## Ca2PtAu [Amm2, no. 38]
PBEsol results
electronic density of states near the Fermi level (within about 0.4 eV): 0.379 states/eV per atom